Simulation summary

At the PBEsol level, WLiNa2O3F3 (R3) shows an electron effective mass of 2.94 electron masses.
According to HSE06, the Fe-In-Pb compound Fe2InPb (Imm2) has a calculated band gap of 0.0 eV.
At the r2SCAN level, AgLuSSe (R-3m) shows a lattice constant a of 4.321 Å, a lattice constant c of 33.36 Å, a density of 7.277 g/cm³, a mean distance to the nearest neighbour of 2.681 Å, a shortest distance from Se to its first shell of neighbours of 2.744 Å and a longest distance from Se to its first shell of neighbours of 3.061 Å.
At the PET-OMAD-S (machine-learned potential) level, Ba2Cs2AsSb (P4mm) shows a volume of 47 Å³ per atom.
At the PBEsol level, the yttrium iridium boride YIr3B2 (P6/mmm) shows a density of states within about 0.2 eV of the Fermi level of 0.307 states/eV per atom, a Drude plasma energy (mean over directions) of 4.493 eV, a Drude plasma energy (in the basal plane) of 3.199 eV, a Drude plasma energy (along c) of 6.332 eV, a resistivity times mean free path, ρλ (mean over directions) of 14.74 10⁻¹⁶ Ω m² and a resistivity times mean free path, ρλ (in the basal plane) of 25.49 10⁻¹⁶ Ω m².
At the PBEsol level, Cd3Zn3S2Te4 (Cm) shows a bulk modulus of 50 GPa.
At the PBEsol level, Cs2TeCl2Br4 (I4/mmm) (on the lattice of Rb2TeCl2Br4) shows a calculated band gap of 1.9 eV.
According to PET-OMAD-S (machine-learned potential), the yttrium scandium platinum antimonide YScPt2Sb2 (P-4m2) has a bulk modulus of 111 GPa.